Simulation summary

orthorhombic Cu5Pt3 in Cmmm, neutral Pt vacancy (VPt) (next to 10 Cu and 2 Pt), 32 atoms/cell by hybrid DFT (HSE06) => DOS near E_F (about ±0.4 eV) 0.345 states/eV per atom
hexagonal InN3Zr4 in P63/mmc by DFT (PBEsol) => DOS near E_F (about ±0.4 eV) 0.280 states/eV per atom